1. Zn3CaF8 (Pm-3m): PBE+D3(BJ) electron effective mass m* 0.44 m₀
2. Ge2Bi3SbTe8 (Pm): DFT (LDA) electron effective mass m* 0.12 m₀
3. Sc6Ga2BAl3N12 (P31m): DFT-PBE electron effective mass m* 0.34 m₀
4. Pb2SbAs3O12 (P312): DFT-PBEsol electron effective mass m* 0.37 m₀
5. ZrGeO4 (P21/c): DFT-PBEsol electron effective mass m* 0.66 m₀
6. SnPt2S2Se4 (C2): DFT-r2SCAN (remark: doubtful) electron effective mass m* 0.68 m₀
7. ZnHg3Cd2Te6 (Cm): WC (remark: doubtful: the gap is so narrow that the bands may be inverted) electron effective mass m* 0.02 m₀
8. Nb2LuYO8 (P1): DFT-PBEsol electron effective mass m* 2.01 m₀